{"formula": "Wulff shape of β (C2/m) Ga2O3", "case": "bare, built from the faces (-201), (001), (010), (100)", "xc": "r2SCAN+rVV10", "remark": "not checked against measurements", "contribution of (100) facets to the total surface area [%]": 43, "contribution of (001) facets to the total surface area [%]": 9, "contribution of (-201) facets to the total surface area [%]": 24, "contribution of (010) facets to the total surface area [%]": 24}
{"formula": "Wulff shape of rock salt (Fm-3m) ZnO", "case": "bare, built from the faces (100), (110)", "xc": "r2SCAN+rVV10", "remark": "not checked against measurements", "contribution of (100) facets to the total surface area [%]": 100, "contribution of (110) facets to the total surface area [%]": 0.0}